{"formula": "Ga5P2As2Sb", "sg": "R3m, rhombohedral", "xc": "GFN1-xTB (tight binding)", "atomic volume [Å3/atom]": 24.3}